First-principles data

compound; system; theory; remark; lowest segregation energy E_seg,min with respect to the most stable solute site in bulk Ir (negative if bound) [eV]
Ti at the Σ11 (113) symmetric tilt boundary about [1-10] in fcc Ir; with 1.17 solute atoms per square nanometre; RPBE; "the same calculation in r2SCAN missed its lab check; the solute's site lies off the boundary plane"; 0.00